DFT results

Compound  Space group  Theory  Result
V₄PdTe₈  R-3m  r2SCAN+rVV10  magnetic polarization J 0.049 T; spin polarization of the density of states at the Fermi level 4 %
Hf4NbGa3  I4/mcm  DFT-r2SCAN  magnetic polarization J 0.11 T; spin polarization of the density of states at the Fermi level -28 %
YAu₂S₄O₁₆  C2/m  DFT-r2SCAN  magnetic polarization J 0.037 T
CoCuTl₂F₆  I4/mmm  r2SCAN+U  magnetic polarization J 0.17 T
Ni₉S₈  Fm-3m  DFT-r2SCAN  magnetic polarization J 0.22 T; spin polarization of the density of states at the Fermi level 51 %
CoMnBaP₂  I-4m2  DFT-r2SCAN  magnetic polarization J 0.24 T; spin polarization of the density of states at the Fermi level 65 %
Ba₂KF₆  Immm  DFT-r2SCAN  magnetic polarization J 0.065 T; spin polarization of the density of states at the Fermi level -100 %
C10H14N8NiO2  C2/m  r2SCAN+rVV10  magnetic polarization J 0.067 T
EuRuTeO6  P-31c  DFT-r2SCAN  magnetic polarization J 0.48 T; spin polarization of the density of states at the Fermi level 100 %
Fe₄P₇O₂₄  P-1  r2SCAN+U  magnetic polarization J 0.13 T
CuSb₂Xe₄F₂₀  I-4  r2SCAN+U+rVV10  magnetic polarization J 0.025 T
PaNiRbTe₄  P2₁/m  r2SCAN+rVV10  magnetic polarization J 0.008 T; spin polarization of the density of states at the Fermi level -31 %
Pd₁₂IrFe₃  P4/mmm  DFT-r2SCAN  magnetic polarization J 0.79 T; spin polarization of the density of states at the Fermi level -52 %
Zn₂Pd₆La₃  Im-3m  DFT-r2SCAN  magnetic polarization J 0.033 T; spin polarization of the density of states at the Fermi level -13 %
Ru₄Am₃BiO₁₄  R-3m  DFT-r2SCAN  magnetic polarization J 0.60 T; spin polarization of the density of states at the Fermi level 93 %
FeBr₂·4H₂O  P2₁/c  r2SCAN+U+rVV10  magnetic polarization J 0.27 T